DFT results

ScAl7N8 in Cm, Ni atom occupying a Sc lattice site, ordered phase of the alloy by DD-RSH-CAM (remark: this method missed its lab check on levels) → zero-phonon line for electron capture in charge state 0 3.45 eV, structural relaxation energy after a defect of charge 0 captures an electron 0.83 eV, mean energy of the phonons coupled to electron capture by a center of charge 0 90 meV, lower bound to the Huang-Rhys S factor for electron capture at a centre in charge state 0 9.2, classical electron capture barrier for charge state 0 2.06 eV, luminescence peak if a centre of charge 0 captures an electron radiatively 2.62 eV
Cu in Fm-3m, substitutional Sb (Cu site) at the 1/2⟨110⟩ dislocation of 60° character, b = 1/2⟨110⟩, line direction ⟨110⟩, slip plane (111), defect spacing of 7.6 Å along the line by PBEsol → nearest-neighbor distance of Sb in the bulk 2.58 Å, Lowdin charge of Sb, bulk -0.73 e
InGaZnO4 in the amorphous phase, O atom (of a hydroxyl; neighbours Ga at 1.88 Å (which has 4 O), Zn at 2.10 Å (5 O), Zn at 2.23 Å (5 O); H at 0.973 Å; 0.97 Å from the defect) at interstitial H (charge +1; as a hydroxyl; nearest metals Ga at 2.4 Å, Zn at 2.5 Å, Zn at 2.7 Å, Zn at 2.8 Å and Ga at 2.9 Å) by r2SCAN with half a core hole (remark: such values missed their lab check; a learned potential made the glass; includes a lasting rearrangement of the glass) → chemical shift of the O K absorption edge onset vs. the same atom with the defect absent 2.67 eV, change in oxygen K-edge X-ray absorption centroid energy from that of the same atom without the defect 1.07 eV
gaseous Fe(CO)4⁻, anion of: tetracarbonyliron by ωB97M-V//ωB97X-D3(BJ) → multiplicity of the most stable spin state 2
Be,O-codoped wurtzite GaN with 2.08% of the cation sites occupied by Be and 2.08% of the anion sites by O, stress-free, Ga47BeN47O SQS supercell, one configuration, monodomain by r2SCAN+rVV10 (remark: not checked against measurements) → stiffness coefficient C11 355 GPa, stiffness coefficient C12 131 GPa, stiffness coefficient C13 96 GPa, stiffness coefficient C33 401 GPa, stiffness coefficient C44 96 GPa
gas-phase reaction InF → In + F by a collision-limit estimate on ωB97M(2)//PBE0-D3(BJ) (remark: not checked against measurements; spin-orbit coupling is treated only roughly) → log10 of an upper bound on the high-pressure rate constant in s⁻¹ at 200 °C -42.4, log10 of an upper bound on the high-pressure rate constant in s⁻¹ at 300 °C -32.4, log10 of an upper bound on the high-pressure rate constant in s⁻¹ at 400 °C -25.4
the reaction cyclo[C(CH3)(SiI2)CHCHCHCH]* → cyclo[C(CH3)(SiI)CHCHCHCH]* + I* on Si-terminated PtSi(011) (axes b < a < c) by rev-vdW-DF2 (remark: the saddle has no imaginary mode on a rigid slab) → r(Si···I) of the scissile bond in the transition structure 3.96 Å, net Bader charge of the adsorbate at the transition state -0.91 e, ZPE correction to E_a,fwd -0.03 eV
amorphous SiO2 (1.4 free OH nm⁻²), one impact of a neutral 25 eV Ar atom, incident along the normal, on a line that passes 1.52 Å from O 3.6 Å below the top and 1.12 Å from O 6.3 Å below the top, slab at 0 K, at the moment of the greatest force on the projectile by PBEsol on r2SCAN geometries (remark: not checked against measurements; one trajectory, not a mean; a learned potential made the glass) → PE vs. resting slab + distant projectile 14.29 eV